Simulation summary

At the the study of a defect (r²SCAN, against HSE06's band edges, with one trapped carrier's self-interaction removed) level, Ga on Ge's site in alpha-quartz GeO2 (P3121) shows an E<sub>form</sub> (mid-gap Fermi level, growth conditions favoring the defect) of 1.65 eV.
According to r²SCAN+rVV10, NaCaSn3GeAs4 (R3m) has a B<sub>0</sub> of 47 GPa.
According to r2SCAN, CsRhGeSeS3 (R-3) has a mean atomic volume of 28 Å³/atom.
At the r2SCAN level, Ti2MoAu2 (I4/mmm) shows a mean atomic volume of 16 Å³/atom.
At the HSE06 level, Ca<sub>2</sub>PbSnSi<sub>2</sub>O<sub>10</sub> (P2<sub>1</sub>, No. 4) shows a calculated minimum direct band gap of 3.19 eV.
At the r²SCAN+rVV10 level, the (010) Pb<sub>2</sub>InTe<sub>2</sub>Br surface (Cmcm, No. 63) shows a surface formation energy of 0.2 J m-2.
At the r2SCAN level, silver thioarsenate (Pmn2<sub>1</sub>, No. 31) shows a net spin moment of 0.0 Bohr magnetons per atom.
According to r²SCAN, from the Fermi surface, L12 LuAl3 (Pm-3m) has an average plasma frequency ω<sub>p</sub> of 6.31 eV.
According to r2SCAN, Th5Be4Ga2Ge2Si3 (Cmcm) has a mean atomic volume of 20 Å³/atom.
At the r2SCAN level, PdTe2 (P-3m1) shows a ρ of 7.99 g/cm^3, an E<sub>compound</sub> − E<sub>competing</sub> phases of -54 meV/atom, a cohesive energy per atom of 3.21 eV/atom and an electronic density of states at the Fermi level N(E<sub>F</sub>) of 0.47 per eV per atom. In the lab, it shows a density of 8.3 g/cm³ (Cd(OH)2 (C6) type, single crystal, X-ray density).
According to HSE06, Mg3Zn2O5 (R-3m) has a calculated bandgap energy of 4.8 eV.
At the r2SCAN level, Hf<sub>5</sub>TlPbB<sub>8</sub> (P3m1, No. 156) shows a B<sub>0</sub> of 138 GPa.
According to r²SCAN+rVV10, a neutral Ag vacancy in Na4Ag2VCl8 (I4/mmm) (Ag-rich) has a defect formation enthalpy ΔH<sub>f</sub> of -0.4 eV.
According to r2SCAN, Y3Ni25 (P-3m1) (remark: the magnetic order is undecided) has a maximum magnetic moment on an individual atom of 1.01 Bohr magnetons, a μ<sub>0M</sub> of 0.44 T and an absolute spin polarisation at the Fermi level of 69 %.
At the r2SCAN level, WGe (P4/nmm, No. 129) shows a ρ of 14.00 g/cm^3, an E<sub>compound</sub> − E<sub>competing</sub> phases of 113 meV/atom, a cohesive energy per atom of 5.81 eV/atom and an electronic density of states at the Fermi level N(E<sub>F</sub>) of 0.16 per eV per atom.
At the r2SCAN level, the (10-1) La<sub>4</sub>Ni<sub>3</sub>IrAl<sub>4</sub> surface (Pm, No. 6) (remark: on the second side of (10−1), next to La and Ni) shows a r2SCAN dissociative adsorption energy of CH<sub>4</sub> (adjacent fragments) of -0.62 eV.